Simulation summary

Crystal; Symmetry; System; Method; Remark; CBM effective mass [m_e]
CdI2-type silicon disulfide; -; freestanding sheet, 2 layers; HISS; -; 0.26
Ge2ZrF8; C2/m; sheet, 2 layers; HSE06 hybrid DFT; doubtful; 3.54
Cs2SCl4Br2; I4/mmm; -; TASK; -; 1.07
SnGeO3; P2_1/c; freestanding sheet, 2 layers; HSEsol+SOC; -; 0.63
Al2CaSe2Te2; Cccm; -; mBEEF; -; 0.48
SbSeCl; P2_1/m; -; HSE06+D3(BJ); -; 0.31
cobalt(III) chloride; C2/m; freestanding sheet, 2 layers; HISS; doubtful; 6.30
Ca3SiN3; R-3; -; DFT-LDA; -; 1.44
Ga2SeS4; I4/m; -; HLE17; -; 0.50
RbSeS2; P1; -; MGGAC; -; 0.84
Sc8Se6TeS5; P2/m; -; rev-vdW-DF2; doubtful; 0.63
SnGeS2Se2; Cm; -; r2SCAN+D3(BJ); doubtful: differences from other cells or methods may come from unequal k-meshes, smearings or other settings; 0.39
Be3HgTe4; P-43m; -; r2SCAN+rVV10; -; 0.16
In2KF7; Cmmm; -; vdW-DF2; -; 0.47
Ge2STe; Pmc2_1; -; r2SCAN+rVV10; doubtful; 0.22
Al2AuCuSe4; I-4; -; SCAN; -; 0.12
Al3InP3Sb; Cm; -; DFT (PBEsol); doubtful; 0.33
PoBiBr; P3m1; sheet, 1 layer; rVV10; -; 0.12
AlGa2InSe6; C2/c; -; r2SCAN meta-GGA; -; 0.11
BaSbSe2F; P2_1/c; freestanding sheet, 1 layer; r2SCAN+D3(BJ); -; 0.28
Zn3Mg2S4Se; I-4m2; -; r2SCAN+D3(BJ); -; 0.22
Ga3SeS2; Cm; -; DFT-LDA; -; 0.15
BaPo; Fm-3m; -; r2SCAN meta-GGA; -; 0.37
WCaRa2O6; Fm-3m; -; MS0; -; 0.83